Simulation summary

Task: estimate the r2SCAN shifted to the HSE06 gap result for Tm6PuO12 (space group R-3).
Answer: refractive index at long wavelengths 2.01, electronic permittivity 4.03, refractive index at 589 nm 2.06, birefringence at long wavelengths 0.061, birefringence at 589 nm 0.068 and onset of direct absorption at 1 per μm 3.49 eV

Task: estimate the r²SCAN result for Ni2Ge (space group P4/nmm).
Answer: nearest neighbours (Ni–Ge) 2.30 Å